We ran PBE0-D4//rev-vdW-DF2 on solid Al(C4H14BN2)2H (C4H14BN2 has SMILES CN(C)[BH2-]N(C)C) (molecular crystal, space group Pnn2, 2 formula units per primitive cell, an ordered model of a disordered crystal) (remark: the same calculation in rev-vdW-DF2 missed its lab check on differences between like compounds; melting and decomposition are ignored; this method overstates metal-organics' vapor pressures, on average over tenfold) and found that its log10 vapour pressure (Pa) at 25 °C is -0.5, its log10 vapour pressure (Pa) at 100 °C is 2.6, its log10 vapour pressure (Pa) at 150 °C is 4.1, its log10 vapour pressure (Pa) at 200 °C is 5.2 and its sublimation point at 1 Torr is 359 K.
When the solid phase of Mo2Cl10 (P-1 phase, molecular solid, 1 formula unit in each primitive cell) is calculated with rev-vdW-DF2 (remark: this method missed its lab check on differences between like compounds; melting and decomposition are ignored; the crystal has an imaginary mode; the crystal's vibrations may need more k-points; the crystal's electronic state is unsure; this functional's sublimation energies depend on the pseudopotentials), the log10 vapour pressure (Pa) at 25 °C is -2.0, the log10 vapour pressure (Pa) at 75 °C is 0.5, the log10 vapour pressure (Pa) at 125 °C is 2.3, the log10 vapour pressure (Pa) at 175 °C is 3.6 and the sublimation point at 1 Torr is 394 K.
When solid Ta4F20 (molecular crystal, space group C2/m, 1 formula unit per primitive cell) is calculated with r2SCAN-D4//rev-vdW-DF2 (remark: the same calculation in rev-vdW-DF2 missed its lab check on differences between like compounds; melting and decomposition are ignored; a very soft mode may overstate the entropy and pressure), the log10 vapour pressure (Pa) at 0 °C is -3.1, the log10 vapour pressure (Pa) at 25 °C is -1.1, the log10 vapour pressure (Pa) at 50 °C is 0.6, the log10 vapour pressure (Pa) at 100 °C is 3.3 and the sublimation point at 1 Torr is 350 K.
We ran PBE0-D4//rev-vdW-DF2 on solid Cu(S2CNMe2)2 (molecular crystal, space group C2/c, 4 formula units per primitive cell) (remark: the same calculation in rev-vdW-DF2 missed its lab check on differences between like compounds; melting and decomposition are ignored; this method overstates metal-organics' vapor pressures, on average over tenfold; a very soft mode may overstate the entropy and pressure) and found that its log10 vapour pressure (Pa) at 25 °C is -7.7, its log10 vapour pressure (Pa) at 175 °C is 0.9, its log10 vapour pressure (Pa) at 225 °C is 2.5, its log10 vapour pressure (Pa) at 275 °C is 3.9 and its sublimation point at 1 Torr is 485 K.
When the solid phase of Mg(C5H5)2 (hypothetical molecular crystal isostructural with its iron counterpart, space group P21/c, 2 formula units per primitive cell) is calculated with r2SCAN-D4//rev-vdW-DF2 (remark: the same calculation in rev-vdW-DF2 missed its lab check on differences between like compounds; melting and decomposition are ignored; this method overstates metal-organics' vapor pressures, on average over tenfold; a very soft mode may overstate the entropy and pressure), the log10 vapour pressure (Pa) at 0 °C is 1.1, the log10 vapour pressure (Pa) at 25 °C is 2.2, the log10 vapour pressure (Pa) at 50 °C is 3.1, the log10 vapour pressure (Pa) at 100 °C is 4.6 and the sublimation point at 1 Torr is 296 K.
We ran r2SCAN-D4//rev-vdW-DF2 on solid Ga(C2H6Se)Cl3 (C2H6Se has SMILES C[Se]C) (molecular crystal, space group Pbcm, 4 formula units per primitive cell) (remark: the same calculation in rev-vdW-DF2 missed its lab check on differences between like compounds; melting and decomposition are ignored; this method overstates metal-organics' vapor pressures, on average over tenfold) and found that its log10 vapour pressure (Pa) at 25 °C is -0.5, its log10 vapour pressure (Pa) at 50 °C is 0.8, its log10 vapour pressure (Pa) at 100 °C is 2.8, its log10 vapour pressure (Pa) at 150 °C is 4.3 and its sublimation point at 1 Torr is 355 K.
We ran r2SCAN-D4//rev-vdW-DF2 on the solid phase of Rh4F20 (molecular crystal in the P21/c structure, primitive cell of 2 formula units) (remark: the same calculation in rev-vdW-DF2 missed its lab check on differences between like compounds; melting and decomposition are ignored; the crystal's vibrations may need more k-points; a free molecule has an imaginary mode; a free molecule's electronic state is unsure) and found that its log10 vapour pressure (Pa) at 25 °C is -3.9, its log10 vapour pressure (Pa) at 50 °C is -2.2, its log10 vapour pressure (Pa) at 100 °C is 0.5, its log10 vapour pressure (Pa) at 150 °C is 2.6 and its sublimation point at 1 Torr is 411 K.
When solid Ti(C7H7)(C5H4Me) (C7H7 has SMILES C1=CC=C[CH-]C=C1) (hypothetical molecular crystal isostructural with its zirconium counterpart, space group P21/c, 4 formula units per primitive cell) is calculated with r2SCAN-D4//rev-vdW-DF2 (remark: the same calculation in rev-vdW-DF2 missed its lab check on differences between like compounds; melting and decomposition are ignored; this method overstates metal-organics' vapor pressures, on average over tenfold; a very soft mode may overstate the entropy and pressure), the log10 vapour pressure (Pa) at 25 °C is 0.4, the log10 vapour pressure (Pa) at 50 °C is 1.6, the log10 vapour pressure (Pa) at 100 °C is 3.4, the log10 vapour pressure (Pa) at 150 °C is 4.8 and the sublimation point at 1 Torr is 337 K.
When solid Al(C2H6Te)Br3 (C2H6Te has SMILES C[Te]C) (molecular crystal, space group Pbcm, 4 formula units per primitive cell) is calculated with r2SCAN+rVV10//rev-vdW-DF2 (remark: the same calculation in rev-vdW-DF2 missed its lab check on differences between like compounds; melting and decomposition are ignored), the log10 vapour pressure (Pa) at 25 °C is -1.9, the log10 vapour pressure (Pa) at 75 °C is 0.7, the log10 vapour pressure (Pa) at 125 °C is 2.6, the log10 vapour pressure (Pa) at 175 °C is 4.1 and the sublimation point at 1 Torr is 383 K.
We ran rev-vdW-DF2 on solid Ru(C5H4Me)2 (hypothetical molecular crystal isostructural with its iron counterpart, space group P21/c, 4 formula units per primitive cell) (remark: this method missed its lab check on differences between like compounds; melting and decomposition are ignored; this method overstates metal-organics' vapor pressures, on average over tenfold; this functional's sublimation energies depend on the pseudopotentials) and found that its log10 vapour pressure (Pa) at 25 °C is -0.2, its log10 vapour pressure (Pa) at 75 °C is 2.0, its log10 vapour pressure (Pa) at 125 °C is 3.7 and its sublimation point at 1 Torr is 350 K.
When solid Sn(PMe3)2Cl4 (molecular crystal in the P21/c structure, primitive cell of 2 formula units) is calculated with rev-vdW-DF2 (remark: this method missed its lab check on differences between like compounds; melting and decomposition are ignored; this method overstates metal-organics' vapor pressures, on average over tenfold; a very soft mode may overstate the entropy and pressure; this functional's sublimation energies depend on the pseudopotentials), the log10 vapour pressure (Pa) at 25 °C is -9.3, the log10 vapour pressure (Pa) at 200 °C is 0.5, the log10 vapour pressure (Pa) at 250 °C is 2.1, the log10 vapour pressure (Pa) at 300 °C is 3.4 and the sublimation point at 1 Torr is 523 K.
When solid In(Me)3 (molecular crystal in the P42/n structure, primitive cell of 8 formula units) is calculated with r2SCAN-D4//rev-vdW-DF2 (remark: the same calculation in rev-vdW-DF2 missed its lab check on differences between like compounds; melting and decomposition are ignored; this method overstates metal-organics' vapor pressures, on average over tenfold; the crystal has an imaginary mode; a very soft mode may overstate the entropy and pressure), the log10 vapour pressure (Pa) at -75 °C is -3.0, the log10 vapour pressure (Pa) at -25 °C is 0.6, the log10 vapour pressure (Pa) at 25 °C is 2.9 and the sublimation point at 1 Torr is 279 K.